Simulation summary

1. tetragonal Th₅Ag₂Sb (thorium silver antimonide) (I4/mcm), (1 1 2) slab: r2SCAN+rVV10 surface energy 1.3 J/m²
2. tetragonal ThPa₃C₄ (thorium protactinium carbide) (P4/mmm), (0 0 1) slab: r2SCAN+rVV10 surface energy 1.2 J/m²
3. LiCa2IBr2ClF (P21/m), (100) surface: r2SCAN+rVV10 surface energy 0.2 J/m²
4. (1 1 2) tetragonal Zn₂Ba₂As₂O surface (P4̄m2): r2SCAN+rVV10 surface energy 0.7 J/m²
5. tetragonal RaAcS₂ (radium actinium sulfide) (I4₁/amd), (1 0 0) slab: DFT (r2SCAN) surface energy 0.4 J/m²
6. InAlO3 (R3c), (0001) surface: DFT (r2SCAN) (remark: may be polar) surface energy 1.7 J/m²
7. orthorhombic Fe₂O₃ (iron oxide) (Pbcn), (1 1 0) slab: DFT (r2SCAN) surface energy 0.8 J/m²; vs observed: Fe2O3 (haematite, R-3c): mean surface energy = 1.357 J/m² (surface free energy in vacuo)
8. SrPoO3 (P212121), (001) surface: DFT (r2SCAN) surface energy 0.5 J/m²
9. hexagonal ThRuAlH₂ (thorium ruthenium aluminum hydride) (P6₃/mmc), (112̄4) slab: DFT (r2SCAN) surface energy 1.3 J/m²
10. (1 0 0) triclinic PaO₄B surface (P1̄): DFT (r2SCAN) surface energy 0.2 J/m²
11. (1 0 2) triclinic TiGeF₆ surface (P1): DFT (r2SCAN) (remark: perhaps lowered by a distortion) surface energy 0.2 J/m²
12. monoclinic Ag₂CdSnS₄ (silver cadmium tin sulfide) (Pm), (1 0 1̄) slab: r2SCAN+rVV10 surface energy 0.4 J/m²
13. TiRh2Cu (P42/mmc), (113) surface: DFT (r2SCAN) surface energy 2.4 J/m²
14. orthorhombic LiSr₂CuAs₂ (lithium strontium copper arsenide) (Pmmn), (0 1 1) slab: r2SCAN+rVV10 surface energy 0.9 J/m²
15. orthorhombic Mo₂N₃ (molybdenum nitride) (Cmcm), (1 3 1) slab: DFT-PBEsol surface energy 1.6 J/m²
16. monoclinic KNbSe₂ (potassium niobium selenide) (Cm), (0 1 0) slab: r2SCAN+rVV10 surface energy 0.5 J/m²